First-principles data

[HSE06-D3//r2SCAN+rVV10] CF2 adsorbed on fluorinated wurtzite ZnO(0001), with 5.6 bridging F per nm², coverage 0.92 per nm², intact (remark: not checked against measurements; the slab has an unscreened polarization field; a bond of the surface opens): adsorption energy E_ads (negative = exothermic) = -2.07 eV
[r2SCAN+rVV10] ZrSSe on SnSe2 with the Se plane at the interface (Se-Zr-S upward), sliding from AbC AbC to AbC BcA stacking, site order bottom to top, uppercase = anion, coherently strained layers (remark: not checked against measurements): lattice parameter a = 3.773 Å, biaxial strain in the SnSe2 layer = -1.11 %, biaxial strain imposed on the ZrSSe (Se-Zr-S from the bottom) layer = 1.07 %, size of the electrostatic potential jump across an isolated ZrSSe layer strained to this lattice = 0.092 V, change in the electrostatic potential discontinuity, top-side minus bottom-side vacuum = 55.5 mV, out-of-plane 2D switchable polarisation (magnitude of ΔPz/2) = 0.246 pC/m
[r2SCAN] zinc-blende gallium(III) arsenide (space group F-43m), B incorporated on the Ga sublattice next to O incorporated on the As sublattice (BGa–OAs), Cs geometry, charge q = -1: bond length r(O–B) at the defect centre (64-site cell, one-point Brillouin-zone sampling) = 1.308 Å, total spin moment m_spin = 0 μB
[HSE06 on r2SCAN geometries] amorphous Ga-Zn oxide (Ga:Zn = 1:2), O atom (bonded to 2 Ga and 1 Zn at 1.85 to 1.99 Å), defect-free, quenched sample 7 (remark: such values missed their lab check; a learned potential made the glass): ¹⁷O quadrupolar coupling constant C_Q = 5.90 MHz
[HSE06] β-gallium(III) oxide (space group C2/m), Li incorporated on the Ga sublattice next to an O monovacancy (LiGa–VO), charge +1, spin 1/2, on the Ga site with 4 O at a mean 1.84 Å and the O site with 3 Ga at a mean 1.91 Å, about C1 symmetry, nucleus: Ga with 4 O at 1.83 to 1.86 Å, 3.32 Å from the atom with the most spin (remark: the isotropic part lacks core polarization): A_iso(⁶⁹Ga) = -15.9 MHz, ⁶⁹Ga anisotropic hyperfine parameter b (A∥ = a + 2b) = 0.51 MHz
[r2SCAN] a-InGaO (In:Ga = 2:1), O atom (neighbours Ga at 1.93 Å (which has 4 O), In at 2.10 Å (6 O), In at 2.17 Å (6 O), In at 2.34 Å (7 O)), quenched, defect-free, sample ID 4 (remark: not checked against measurements; a learned potential made the glass): initial-state ΔBE(O 1s) vs. the O mean in the defect-free film = 0.07 eV
[DD-RSH-CAM] CuAu-I GaAlAs2, Nb incorporated on the Al sublattice (NbAl), ordered phase of the alloy (remark: less sure for a partly filled d or f shell): (+/0) thermodynamic transition level above the valence band edge = 0.51 eV, (+/0) thermodynamic transition level below the conduction band edge = 1.50 eV
[G0W0@ωB97X-D3(BJ)//ωB97X-D3(BJ)] gaseous Pd(MeCp)(allyl), name: (allyl)(methylcyclopentadienyl)palladium (remark: not checked against measurements): vertical ionization energy from occupied level 25 (counted from the HOMO, degenerate levels as one) = 26.5 eV
[r2SCAN+rVV10] AlN in the flat-layer P6_3/mmc-type hexagonal structure (planarity imposed), with Zn on 16.7% and Si on 16.7% of cation sites, epitaxial constraint: wurtzite-phase (0001), biaxial strain +2%, single quasirandom configuration, Al32Zn8Si8N48 (remark: the same calculation in HSE06 missed its lab check): calculated band gap (counting any defect levels) = 2.9 eV
[r2SCAN] SiO2 (silicon dioxide) (space group P41212), tetragonal α-cristobalite, [100] shear on (010) planes, relaxed in all other stresses (remark: past the first instability in r2SCAN): bond distance r_Si–O (bond with the largest elongation, shear strain 56%) = 1.655 Å
[r2SCAN+rVV10] O₂Ge≡Ge• centre near the GeO2/Ge(001) interface, model 2, 1.1 Å into the amorphous GeO2 from interface 1, total charge 0, reaction: Ge-H + H′2 → Ge-H′ + HH′ (remark: one path at one site in one model; not checked against measurements): energy of the initial state with respect to a lone neutral passivated site and a free H2 molecule = -0.05 eV, ETS − [E(neutral passivated site) + E(H2, gas)] = 2.67 eV, final-state energy minus the summed energies of the separate neutral passivated site and gas-phase H2 molecule = 0.42 eV
[transition-state theory on r2SCAN+rVV10] isolated Ga adatom on a 1T-SnS2 monolayer (remark: this method missed its lab check on barriers; may depend on the cell and k-mesh; only a scale, as the barrier is under 3 kT): rate constant k_hop(400 °C) per path, easiest direction = 1.4e+11 s⁻¹
[finite-field PBEsol] amorphous InGaZnO4 slab bearing 6.9 OH per square nanometer of surface, those unreacted O-H bonds that were held in place (6 per cell) around the step O-H* + Si2Cl6 → O-Si(SiCl3)Cl2* + HCl (SiCl3 = trichlorosilyl), lateral cell size 1.2 nm² (remark: not checked against measurements; one small patch, and a learned potential made the glass; each bond is taken as a local mode): total IR intensity of their stretching modes before the reaction step (electric field normal to the surface) = 85 km/mol
[r2SCAN] a-InGaO (In:Ga = 1:1), In atom (neighbours O at 2.01, 2.12, 2.13, 2.23 and 2.27 Å; nearest metal Ga at 3.37 Å; 2.29 Å from the defect) at an O vacancy (charge +2; the missing O was bonded to 3 In and 1 Ga; nearest metals In at 2.1 Å, Ga at 2.2 Å, In at 2.3 Å, In at 2.6 Å and Ga at 3.4 Å) (remark: not checked against measurements; a learned potential made the glass; without the cell's charged background, about 0.2 eV higher per unit of positive charge; with the core hole its sign may differ): initial-state ΔBE(In 1s) vs. the In mean in the defect-free film = 0.38 eV, change in the atom's initial-state In 1s binding energy on introducing the defect = 0.78 eV
[HSE06] O interstitial near the Si(001) interface with Al2O3, 0.5 Å into the amorphous Al2O3 from interface 2, the lower (001) face of Si against Al2O3, bonded to 2 Si at charge 0, bonded to 3 Al at charge -2, Fermi level at the VBM of Si, against O2 molecules (remark: one site in one model; not converged with the cell's size; not checked against measurements): ΔHf (q = 0) = -2.16 eV
[ωB97M-V/C-PCM//B3LYP-D4] Al–O bond cleavage in the aluminum silicate cluster model Al(OH)2(H2O)–OSi(OH)3 by HF with H3O⁺ in aqueous solution, extra explicit H2O: 3, etchant: 1 mol/L, preassociated, pathway: metal binds incoming ligand first (remark: this method missed its lab check; includes the metal's uptake of water; the metal may hold too few waters; forms with a further bridge, which can be much lower, were left out): ΔG of the reactant complex vs. separated reactants (25 °C) = -72.5 kJ mol⁻¹, relative Gibbs energy of TS3 (Al-O scission, 25 °C, separated reactants = 0) = -40.8 kJ mol⁻¹
[PBEsol on HSE06 geometries] 4H-silicon carbide, B incorporated on the Si sublattice next to F incorporated on the C sublattice (BSi–FC), 4H polytype, charge +1, spin 1/2, on the hexagonal site of Si and the quasi-cubic site of C, about C1 symmetry, nucleus: Si with 4 C at 1.88 to 1.89 Å, 2.89 Å from the atom with the most spin (remark: this charge is never the stable one): Voronoi spin population of the atom = 0.022 electrons
[HSE06] hexagonal La2O3 (space group P-3m1), Si on La's site next to a vacancy of O, charge 0, spin 1/2, on the O site with 4 La at a mean 2.39 Å, about Cs symmetry, nucleus: La with 7 O at 2.36 to 2.77 Å, 3.99 Å from the atom with the most spin, mean of 2 alike (remark: hardly checked against measurements for such a metal; this charge is never the stable one; the orbital term is left out, and may be large; the isotropic part lacks core polarization): ¹³⁹La A-tensor principal component (smallest in magnitude) = 6.41 MHz, intermediate-magnitude principal value of the HFC tensor A(¹³⁹La) = 6.74 MHz, ¹³⁹La A-tensor principal component (largest in magnitude) = 7.29 MHz
[HSE06//r2SCAN+rVV10] 7.5 HCl/nm² adsorbed on hydroxylated monoclinic ZrO2(001) with an initial bridging-OH coverage of 7.5 nm⁻², lateral cell area of 1.07 nm² (remark: a rebuilt layer, which a real surface needn't reach): change in vacuum level on surface modification, aligned to the potential in the slab interior = 1.27 eV
[r2SCAN] a-InGaZnO (In:Ga:Zn = 1:2:1), Zn atom (with a share of the trapped electrons; neighbours O at 1.97, 2.11 and 2.15 Å; nearest metal Ga at 2.58 Å; 1.71 Å from the defect) at an O vacancy holding one H (charge -1; as H on metal; the missing O was bonded to 1 In, 1 Ga and 1 Zn; nearest metals Ga at 1.6 Å, Zn at 1.7 Å, In at 2.5 Å, Zn at 3.2 Å and Ga at 3.2 Å) (remark: not checked against measurements; a learned potential made the glass; metals trap two of the electrons, and in HSE06 such forms are almost never as stable as charge +1; without the cell's charged background, about 0.2 eV higher per unit of positive charge; with the core hole its sign may differ): initial-state ΔBE(Zn 1s) vs. the Zn mean in the defect-free film = 0.43 eV, change in the atom's initial-state Zn 1s binding energy on introducing the defect = 0.37 eV
[RPBE//rev-vdW-DF2] the reaction AlH3* → AlH2* + H* on Al-terminated Ni2Al3(10-11): ETS − EIS, with the adsorbed reactant as initial state = 0.34 eV, transition-state energy referenced to the vapor-phase reactant = -1.61 eV
[binary-encounter-Bethe (BEB) theory on G0W0 levels//ωB97X-D3(BJ)] gaseous BF2(NH3), name: amminedifluoroboron (remark: not checked against measurements): peak position of the electron-impact ionization cross section = 94 eV
[r2SCAN ΔSCF on r2SCAN+rVV10 geometries] bare Ge(100) p(2×2) surface with tilted dimers, N atom (in C8H24N4Ta; bonded to 2 C and Ta; N-C 1.45 to 1.46 Å, N-Ta 1.97 Å) of reacted Ta(NMe2)5 (split into C8H24N4Ta (on Ge) and C2H6N (on Ge)), at a coverage of 0.78/nm² (remark: its lab check passed, but had no case like this; other products may be lower): binding energy Eb of the nitrogen 1s level with respect to the vacuum level of the surface without adsorbates (calibrated to one measured line) = 403.63 eV
[r2SCAN+rVV10] tetragonal P42/nmc ZrO2 with Sr and Nb substituting 3.12% and 6.25% of the cations, respectively, stress-free, Zr29Nb2SrO64 SQS supercell, one configuration (remark: this method missed its lab check): mean static k value at fixed strain = 42.8, smallest principal component of the clamped static dielectric tensor = 21.4, middle principal static relative permittivity at fixed strain = 48.3, maximum principal value of the clamped static dielectric tensor (constant strain) = 58.7